DFT results

Task: estimate the rev-vdW-DF2 result for MoPt2Se3Te3 (P3m1, no. 156).
Answer: V/N 23 Å3/atom